Calculated properties

We ran vdW-DF-cx on PbHg$_2$Zn$_3$Se$_6$ (Pmm2) and found that its electron band mass is 0.10 m0.
We ran PBEsol on Sr4Ti3O10 (I4/mmm) (at 6 GPa) and found that its electron band mass is 0.57 m0.
When AlGa3O6 (R3) is calculated with LDA, the electron band mass is 0.28 m0.
When C4Br4S3 (P-1) (-0.75% biaxial strain in the (010) plane) is calculated with rVV10 (remark: doubtful), the electron band mass is 1.38 m0.
When ThOF$_2$ (Pmmn) is calculated with PBEsol, the electron band mass is 2.39 m0.
When MgCdZn$_4$Te$_6$ (P3m1) is calculated with TASK, the electron band mass is 0.16 m0.
When InAl$_2$As$_2$Sb (Cm) is calculated with r2SCAN, the electron band mass is 0.10 m0.
When YScRh$_2$Te$_2$ (P$\bar{4}$m2) is calculated with LDA, the electron band mass is 0.33 m0.
When Ba$_2$Pd$_2$SeS$_3$ (Ima2) is calculated with HLE16, the electron band mass is 0.74 m0.
When GaAl$_3$SbPAs$_2$ (Imm2) (Imm2 order with 100% unlike pairs) is calculated with PBEsol, the electron band mass is 0.12 m0.
When C$_6$H$_7$N$_3$O$_3$ (P2$_1$/c) (+1.6% biaxial strain in the (001) plane) is calculated with r2SCAN+D3(BJ) (remark: doubtful), the electron band mass is 5.20 m0.
We ran PBEsol on Ga2Al2BP5 (R3m) (on the lattice of Ga2Al2BAs5) and found that its electron band mass is 0.14 m0.
We ran LDA on La2Zr2O7 (Fd-3m) (+2% biaxial strain in the (001) plane) and found that its electron band mass is 0.87 m0.
We ran HISS on C2As2F12N2Te4 (P21/c) (at 3 GPa) (remark: doubtful) and found that its electron band mass is 1.52 m0.
We ran r2SCAN+D3(BJ) on C5H13N3O3 (P-1) (+2% biaxial strain in the (001) plane) (remark: doubtful) and found that its electron band mass is 7.05 m0.
When Cd4SeSTe2 (I-4, tetragonal) is calculated with r2SCAN, the electron band mass is 0.10 m0.